Relaxed structures from a DFT study of the etch step (*Ge)GeF3 + Br(g) → *Ge• + GeBrF3(g) (Br• breaking the last Ge-Ge back bond; once the site has reacted with 2 F2) on Ge(110), with one F on each top Ge atom

They can include metastable forms and reference structures, such as a clean host or a free molecule. Learned potentials proposed many of the starting structures, and made any amorphous part.

A slab (BrF16Ge60H12, net moment 1 μB), relaxed in r2SCAN+rVV10 with the first 24 atoms held:
89
Lattice="11.9997 0 0 0 11.3135 0 0 0 27.5" pbc="T T F"
H 2 0.518 6
H 6 0.518 6
H 10 0.518 6
H 0 3.724 6
H 4 3.724 6
H 8 3.724 6
H 2 6.175 6
H 6 6.175 6
H 10 6.175 6
H 0 9.381 6
H 4 9.381 6
H 8 9.381 6
Ge 2 1.414 7.253
Ge 6 1.414 7.253
Ge 10 1.414 7.253
Ge 0 2.828 7.253
Ge 4 2.828 7.253
Ge 8 2.828 7.253
Ge 2 7.071 7.253
Ge 6 7.071 7.253
Ge 10 7.071 7.253
Ge 0 8.485 7.253
Ge 4 8.485 7.253
Ge 8 8.485 7.253
Ge 2.004 0.008 9.238
Ge 9.986 0.017 9.24
Ge 4.01 4.242 9.231
Ge 11.992 4.223 9.231
Ge 1.987 5.628 9.199
Ge 6.012 5.649 9.231
Ge 10.005 5.649 9.244
Ge 4.004 9.914 9.217
Ge 8.001 9.907 9.234
Ge 11.987 9.93 9.211
Ge 6.002 0.018 9.267
Ge 8.001 4.228 9.251
Ge 1.951 7.097 11.122
Ge 3.984 8.428 11.139
Ge 2.021 1.423 11.238
Ge 11.997 2.805 11.223
Ge 3.998 2.863 11.249
Ge 6.022 7.079 11.208
Ge 10.028 7.056 11.247
Ge 8.037 8.465 11.203
Ge 11.984 8.529 11.188
Ge 5.991 1.431 11.296
Ge 9.989 1.41 11.255
Ge 7.999 2.84 11.28
Ge 3.947 4.43 13.132
Ge 1.906 5.713 13.095
Ge 5.971 11.099 13.136
Ge 11.988 4.221 13.197
Ge 3.96 9.739 13.16
Ge 8.055 9.811 13.232
Ge 0.035 9.946 13.183
Ge 2.072 11.299 13.221
Ge 9.996 0.004 13.262
Ge 7.954 4.289 13.251
Ge 10.01 5.65 13.268
Ge 5.996 5.758 13.257
F 5.614 2.438 14.69
Ge 3.953 3.059 15.127
Ge 1.963 7.037 15.114
Ge 0.057 8.529 15.15
Ge 2.12 1.425 15.222
Ge 0.107 2.792 15.181
Ge 3.944 8.388 15.218
Ge 10.091 1.412 15.284
Ge 6.039 7.145 15.317
Ge 10.121 7.106 15.264
Ge 8.11 8.427 15.276
Ge 8.421 3.202 15.414
Ge 5.956 0.286 15.505
F 9.533 4.459 15.939
F 7.518 0.806 16.031
F 6.002 9.964 16.132
F 1.984 5.844 16.379
F 3.489 9.525 16.454
F 0.141 9.62 16.491
F 4.803 0.958 16.588
F 7.237 3.371 16.637
F 0.194 3.784 16.597
F 4.261 3.894 16.581
F 6.1 6.016 16.627
F 8.488 9.468 16.622
F 10.205 0.403 16.675
F 2.033 0.529 16.689
F 10.398 6.558 16.885
Br 7.582 10.838 19.047

A slab (BrF16Ge60H12, net moment 1 μB), relaxed in r2SCAN+rVV10 with the first 24 atoms held:
89
Lattice="11.9997 0 0 0 11.3135 0 0 0 27.5" pbc="T T F"
H 2 0.518 6
H 6 0.518 6
H 10 0.518 6
H 0 3.724 6
H 4 3.724 6
H 8 3.724 6
H 2 6.175 6
H 6 6.175 6
H 10 6.175 6
H 0 9.381 6
H 4 9.381 6
H 8 9.381 6
Ge 2 1.414 7.253
Ge 6 1.414 7.253
Ge 10 1.414 7.253
Ge 0 2.828 7.253
Ge 4 2.828 7.253
Ge 8 2.828 7.253
Ge 2 7.071 7.253
Ge 6 7.071 7.253
Ge 10 7.071 7.253
Ge 0 8.485 7.253
Ge 4 8.485 7.253
Ge 8 8.485 7.253
Ge 2.005 0.007 9.236
Ge 9.986 0.017 9.239
Ge 4.011 4.242 9.232
Ge 11.992 4.223 9.231
Ge 1.987 5.628 9.2
Ge 6.012 5.649 9.231
Ge 10.005 5.648 9.242
Ge 4.004 9.913 9.219
Ge 8.001 9.907 9.234
Ge 11.987 9.93 9.211
Ge 6.001 0.017 9.265
Ge 8.001 4.229 9.251
Ge 1.952 7.097 11.123
Ge 3.983 8.431 11.147
Ge 2.022 1.423 11.235
Ge 11.997 2.804 11.223
Ge 6.02 7.08 11.206
Ge 10.029 7.056 11.245
Ge 8.037 8.463 11.202
Ge 11.985 8.53 11.19
Ge 5.992 1.429 11.294
Ge 9.989 1.409 11.255
Ge 7.998 2.838 11.278
Ge 3.999 2.863 11.251
Ge 3.947 4.43 13.136
Ge 1.906 5.715 13.096
Ge 5.977 11.1 13.136
Ge 11.989 4.221 13.199
Ge 7.953 4.291 13.247
Ge 3.963 9.74 13.173
Ge 8.057 9.806 13.233
Ge 0.037 9.95 13.183
Ge 2.074 11.301 13.217
Ge 9.994 0.003 13.262
Ge 10.01 5.648 13.263
Ge 5.995 5.758 13.254
F 5.611 2.433 14.706
Ge 3.947 3.058 15.133
Ge 1.961 7.038 15.116
Ge 0.054 8.53 15.147
Ge 2.113 1.424 15.218
Ge 0.098 2.79 15.183
Ge 3.947 8.383 15.232
Ge 10.079 1.411 15.284
Ge 6.041 7.138 15.317
Ge 10.126 7.101 15.259
Ge 8.111 8.419 15.277
Ge 8.412 3.208 15.412
Ge 5.959 0.292 15.502
F 9.523 4.463 15.941
F 7.507 0.8 16.074
F 5.996 9.955 16.098
F 1.969 5.835 16.372
F 3.497 9.491 16.492
F 0.118 9.615 16.495
F 4.784 0.935 16.579
F 7.23 3.372 16.638
F 0.182 3.774 16.605
F 4.252 3.885 16.593
F 6.106 5.997 16.616
F 8.481 9.452 16.63
F 10.19 0.407 16.68
F 2.024 0.509 16.674
F 10.437 6.538 16.868
Br 7.36 10.555 19.043

A slab (F13Ge59H12, net moment 1 μB), relaxed in r2SCAN+rVV10 with the first 24 atoms held:
84
Lattice="11.9997 0 0 0 11.3135 0 0 0 27.5" pbc="T T F"
H 2 0.518 6
H 6 0.518 6
H 10 0.518 6
H 0 3.724 6
H 4 3.724 6
H 8 3.724 6
H 2 6.175 6
H 6 6.175 6
H 10 6.175 6
H 0 9.381 6
H 4 9.381 6
H 8 9.381 6
Ge 2 1.414 7.253
Ge 6 1.414 7.253
Ge 10 1.414 7.253
Ge 0 2.828 7.253
Ge 4 2.828 7.253
Ge 8 2.828 7.253
Ge 2 7.071 7.253
Ge 6 7.071 7.253
Ge 10 7.071 7.253
Ge 0 8.485 7.253
Ge 4 8.485 7.253
Ge 8 8.485 7.253
Ge 1.995 0.006 9.24
Ge 5.998 0.005 9.239
Ge 9.995 0.009 9.235
Ge 0.002 4.235 9.237
Ge 4.003 4.24 9.23
Ge 8.006 4.238 9.242
Ge 1.999 5.646 9.223
Ge 6.003 5.646 9.221
Ge 10.008 5.65 9.246
Ge 3.997 9.908 9.232
Ge 8.001 9.905 9.228
Ge 11.99 9.909 9.224
Ge 2.005 1.429 11.236
Ge 9.999 1.424 11.232
Ge 4.005 2.836 11.228
Ge 7.989 2.823 11.241
Ge 11.996 2.841 11.249
Ge 1.982 7.08 11.191
Ge 6.001 7.085 11.186
Ge 3.994 8.482 11.214
Ge 8.023 8.456 11.19
Ge 11.989 8.485 11.201
Ge 5.996 1.399 11.254
Ge 10.013 7.035 11.27
Ge 3.959 4.336 13.164
Ge 7.933 4.253 13.229
Ge 1.944 5.697 13.196
Ge 5.977 5.701 13.187
Ge 0.044 9.913 13.177
Ge 4.046 9.877 13.225
Ge 8.03 9.859 13.178
Ge 2.052 11.303 13.214
Ge 6.05 11.271 13.223
Ge 10.014 11.283 13.196
Ge 11.968 4.232 13.273
Ge 9.965 5.663 13.335
F 5.404 1.95 14.844
Ge 3.937 2.902 15.129
Ge 9.973 1.317 15.236
Ge 2.022 1.384 15.232
Ge 11.987 2.741 15.245
Ge 2.007 7.104 15.199
Ge 6.042 7.085 15.193
Ge 4.033 8.446 15.225
Ge 0.042 8.53 15.179
Ge 8.007 8.5 15.207
Ge 10.042 7.18 15.325
Ge 8.256 3.068 15.37
F 9.302 4.309 16.034
F 2.017 5.948 16.499
F 6.158 5.942 16.499
F 7.823 9.645 16.503
F 0.115 9.653 16.502
F 9.98 0.229 16.581
F 2.127 0.367 16.627
F 7.069 2.972 16.597
F 4.263 3.737 16.587
F 0.073 3.758 16.645
F 4.079 9.536 16.576
F 10.227 6.499 16.903
